Computed values

At the HSE level, the (010) surface of CaPtGa2 (Cmcm) (15.1 Å film) shows a calculated band gap of 0.00 eV.
At the r²SCAN level, CaScNi₂Al₄ (Amm2) shows a cell volume per atom of 16.9 A^3/atom.
According to GGA-PBEsol, MgAgAs-type ErAuSn(110) surface (4.7 Å slab) has a net magnetization of 0.87 Bohr magnetons per atom.
According to GGA-PBEsol, Fe2ZnAl (I4/mmm) has a density of electronic states g(E) within roughly 0.4 eV on either side of the Fermi level of 0.754 states/eV per atom, an electron spin polarization in an energy window around EF of -57.92 % and a highest spin magnetic moment among all atomic sites of 2.099 Bohr magnetons.
At the HSE level, B19 WIr shows a calculated band gap of 0.00 eV.
According to GGA-PBEsol, Ca₂YGa₆(101̄0) surface (P6/mmm) (6.3 Å slab) has a surface formation energy of 1.04 J/m².
According to r2SCAN+D3(BJ), WVMo2Se8 (Cm) has a density of electronic states g(E) within roughly 0.4 eV on either side of the Fermi level of 0.343 states/eV per atom.
According to PBEsol+D3(BJ), silver on the magnesium site (Ag_Mg) in wurtzite MgSe (1 of 24 replaced) has a net spin magnetisation per cell of 0.998 Bohr magnetons and a highest spin magnetic moment among all atomic sites of 0.216 Bohr magnetons.
At the r2SCAN+rVV10 level, a 2D form of NaSnBr₃ (Cmc2₁) (2 layers thick) shows an electron band mass of 0.41 m_e.
According to r2SCAN+SOC, BaRuIrGe₂ (I4̄m2) (remark: doubtful: it includes the strain energy of another functional's geometry) has an E_f of -0.62 eV atom⁻¹.
At the vdW-DF level, TaNbC₂(001) surface (I4₁/amd) (8.9 Å slab) (remark: doubtful: it includes the strain energy of another functional's geometry) shows a surface formation energy of 1.49 J/m².
According to WC, potassium on the lanthanum site (K_La) (next to 1 Bi, 3 Sb and 2 Te) in La₆BiSb₃Te₂ (P1̄) (1 of 18 replaced) has a density of electronic states g(E) within roughly 0.4 eV on either side of the Fermi level of 0.339 states/eV per atom.
At the rMS-RPBEl level, a neutral phosphorus vacancy (V_P) (9-fold site) in ScRu₆P₄ (P6̄m2) (33-atom supercell, referenced to the pure elements) (remark: doubtful: it includes the strain energy of another functional's geometry) shows a defect formation energy of 5.05 eV.
According to optPBE-vdW, lithium on the magnesium site (Li_Mg) in SrMg₂In₉ (P4/mmm) (1 of 8 replaced) has a density of electronic states g(E) within roughly 0.4 eV on either side of the Fermi level of 0.441 states/eV per atom.
According to r2SCAN-L, chlorine on the carbon site (Cl_C) in rhombohedral Ni₃C (12.5% Cl doping) has a density of electronic states g(E) within roughly 0.4 eV on either side of the Fermi level of 0.671 states/eV per atom.
According to optB88-vdW, a neutral yttrium vacancy (V_Y) in Mg₅LaY₂ (I4/mmm) (cell size N_atoms = 40) (remark: doubtful: the average over energy may be far from the value at the Fermi level itself, and can even change the other way) has a density of electronic states g(E) within roughly 0.4 eV on either side of the Fermi level of 0.743 states/eV per atom.
At the GGA-PBEsol level, niobium on the zirconium site (Nb_Zr) (site 1 of 2) in HfZrMoN₃ (P6̄m2) (1 of 8 replaced) shows a substitutional energy of 0.89 eV.
At the HSE level, Mn₂FeGa(110) surface (Fm3̄m) (8.2 Å slab) (remark: doubtful: it includes the strain energy of another functional's geometry) shows a surface formation energy of 1.31 J/m².
At the r²SCAN level, the (010) surface of Ir6Zn5Ge (Cmmm) (6.4 Å film) shows a density of electronic states g(E) within roughly 0.2 eV on either side of the Fermi level of 0.641 states/eV per atom.
At the r2SCAN+SOC level, Y₃Cu₄Si₂ (C2/m) (remark: doubtful: it includes the strain energy of another functional's geometry) shows an E_f of -0.56 eV atom⁻¹.
According to r²SCAN, KMgSbBr₆ (P312) (remark: doubtful) has an electron band mass of 1.10 m_e.
According to r²SCAN, silicon on the gallium site (Si_Ga) in Ga₄As₃Sb (I4̄2m) (1 of 20 replaced) has an a-axis length of 5.798 Å, a unit-cell edge length c of 11.57 Å, a mean dopant–neighbour distance over the 4 closest atoms of 2.460 Å and a ΔV/V (per-atom volumes) of 0.511 %.
According to SevenNet-l3i5 (machine-learned potential), a neutral In vacancy (site 2 of 4) in In6N2P3As (Cm) (36-atom cell, from the pure elements) has a defect formation energy of 1.32 eV.
At the HSE level, Cu₂AlBSe₄ (I4̄) shows a calculated Eg^dir of 2.644 eV.
At the rev-vdW-DF2 level, silicon on the aluminum site (Si_Al) in C38-type MnAlGe (1 of 8 replaced) shows a density of electronic states g(E) within roughly 0.4 eV on either side of the Fermi level of 0.620 states/eV per atom, an electron spin polarization in an energy window around EF of -25.24 %, a net spin magnetisation per cell of 15.82 Bohr magnetons and a highest spin magnetic moment among all atomic sites of 2.070 Bohr magnetons.
According to PET-OMat-S (machine-learned potential), neutral antisite strontium on the magnesium sublattice (Sr_Mg) (site 2 of 3) in SrCa₂Mg₉ (R3̄m) (48-atom supercell, referenced to the pure elements) has a defect formation energy of 0.71 eV.
At the r²SCAN level, Mg2Ag2Ga2Se5I (P1) (close pair) shows a closest separation of the I atom pair of 3.967 Å.
According to mBEEF, Ba₂HgO₂Br₂(010) surface (C2/m) (8.5 Å slab) has a calculated band gap of 3.67 eV.
According to r2SCANh, M-GdTaO₄ has a calculated widest gap in the density of states around EF of 5.329 eV, a calculated occupied-unoccupied gap of 5.329 eV and a highest spin magnetic moment among all atomic sites of 6.942 Bohr magnetons.
According to r²SCAN, HgZnSe₂ (Pna2₁) has a cell volume per atom of 25.9 A^3/atom.
According to GGA-PBEsol, Co₂Pt₂Ni₃ (P1̄) has a net magnetization of 0.90 Bohr magnetons per atom.
According to GGA-PBEsol, Co3RuNi4Si4 (Pm) has a net magnetization of 0.09 Bohr magnetons per atom.